Simulation summary

r²SCAN+rVV10+SOC predicts that MgCu2SiSe4 (Pmn21) has a formation enthalpy of -0.62 eV/atom.
DFT-r2SCAN gives Ca4 Se3 Te1 (I4/mmm, No. 139) a formation enthalpy of -2.20 eV/atom.